Calculated properties

[r2SCAN] BaGa2Si2 (Cmcm, orthorhombic), neutral vacancy on the silicon sublattice, 30-atom supercell, referenced to the pure elements: ΔE_f = 1.46 eV
[MACE-MPA-0 (machine-learned potential)] CoCu2Al3 (P3m1, trigonal), neutral vacancy on the aluminum sublattice (next to 9 Al and 3 Cu), 54-atom supercell, referenced to the pure elements: ΔE_f = 0.73 eV
[PET-OMAD-S (machine-learned potential)] SrLa2Rh9 (R-3m, rhombohedral), neutral vacancy on the lanthanum sublattice, 36-atom supercell, referenced to the pure elements: ΔE_f = 4.75 eV
[TM] MgSn2ZnO4 (Pm, monoclinic), neutral vacancy on the zinc sublattice, 32-atom supercell, referenced to the pure elements (remark: doubtful: it includes the strain energy of another functional's geometry): ΔE_f = 2.11 eV
[MS1] CsCuSe4 (P212121, orthorhombic), neutral vacancy on the cesium sublattice, 48-atom supercell, referenced to the pure elements (remark: doubtful: it includes the strain energy of another functional's geometry): ΔE_f = 2.97 eV
[PBEsol] Y3NiGa3Si2 (P31m, trigonal), neutral antisite silicon on the gallium sublattice, 27-atom supercell, referenced to the pure elements: ΔE_f = 0.20 eV
[SevenNet-0 (machine-learned potential)] Ni8Cu (I4/mmm, tetragonal), neutral antisite copper on the nickel sublattice (next to 2 Cu and 10 Ni), 27-atom simulation cell, Ni-rich chemical potentials: ΔE_f = -0.09 eV
[MACE-MPA-0 (machine-learned potential)] Y3Sb (P1, triclinic), neutral hydrogen at an interstitial site, 32-atom simulation cell, Y-rich chemical potentials: ΔE_f = -1.09 eV
[r2SCAN+D3(BJ)] PuNTe (P4/nmm), neutral Te vacancy, 24-atom cell, from the pure elements: ΔE_f = 0.68 eV
[r2SCAN] TlAsTe2 (R3m, rhombohedral), neutral antisite arsenic on the tellurium sublattice (site 1 of 2), 28-atom supercell, referenced to the pure elements: ΔE_f = 0.76 eV
[r2SCAN] Rb4Zn2PbSn (Amm2), neutral Sn vacancy, 32-atom cell, from the pure elements: ΔE_f = 2.16 eV
[LDA] CaRhGa3 (I4mm, tetragonal), neutral antisite gallium on the rhodium sublattice, 25-atom supercell, referenced to the pure elements (remark: doubtful: it includes the strain energy of another functional's geometry): ΔE_f = 0.65 eV
[PBEsol] CdZn2Se3 (I-4m2, tetragonal), neutral vacancy on the zinc sublattice, 30-atom supercell, referenced to the pure elements: ΔE_f = 3.27 eV
[PET-OMat-S (machine-learned potential)] CaRu6P4 (P-6m2, hexagonal), neutral vacancy on the phosphorus sublattice (9-fold site), 33-atom supercell, referenced to the pure elements: ΔE_f = 4.76 eV
[rMS-RPBEl] CaPtAs (P-6m2, hexagonal), neutral antisite platinum on the arsenic sublattice, 24-atom supercell, referenced to the pure elements (remark: doubtful: it includes the strain energy of another functional's geometry): ΔE_f = 1.73 eV
[LDA] TiMoS2Se2 (P3m1, trigonal), neutral vacancy on the molybdenum sublattice, 24-atom supercell, referenced to the pure elements (remark: doubtful: it includes the strain energy of another functional's geometry): ΔE_f = 5.46 eV